Calculated properties

Within PBEsol, MnFe6Ga (P-6m2) (remark: doubtful) is found to have a lattice constant a of 4.989 Å and a lattice constant c of 4.004 Å.
cubic osmium germanide (OsGe) (P213) was studied in r²SCAN, where its hole mass (harmonic mean over directions) equals 0.824 m_e and its median energy of the optical transitions equals 2.827 eV.
Within r2SCAN+D3(BJ), the (001) surface of Ti5Ru6As (Immm) (12.9 Å film) is found to have a density of states within about 0.2 eV of the Fermi level of 0.591 states/eV per atom.
Within MACE-MPA-0 (machine-learned potential), cubic palladium nickel telluride (PdNi5Te8) (F-43m) is found to have a Poisson's ratio (Hill average) of 0.346, a longitudinal speed of sound in a polycrystal of 3.816 km/s, a transverse speed of sound in a polycrystal of 1.852 km/s and an elastic Debye temperature of 219.2 K.
cubic dysprosium monoselenide (DySe) (Fm-3m) was studied in PBEsol, where its density of states within about 0.2 eV of the Fermi level equals 3.364 states/eV per atom, its mean Fermi velocity equals 0.739 10⁵ m/s, its spin polarisation near the Fermi level equals -91.51 % and its largest spin moment on one atom equals 4.466 μB.
Neutral Vac_{Ti} in rhombohedral C5Mo2Si2Ti (R3m) (40-atom supercell, elemental reference states) was studied in HSE06 (remark: doubtful: it includes the strain energy of another functional's geometry), where its defect formation energy equals 5.5 eV.
A neutral C vacancy in Sc4InGeC2 (P-6m2) (32-atom cell) was studied in r²SCAN, where its mean outward shift of the defect site's first shell of neighbours equals 0.085 Å and its largest shift of a host atom equals 0.276 Å.
Sb_{Te} (site 5 of 5) in trigonal Be3SeTe5Zn3 (P3m1) (substituted fraction x = 1/15) was studied in PET-OMat-S+D3(BJ) (machine-learned potential), where its substitution energy equals 1.3 eV.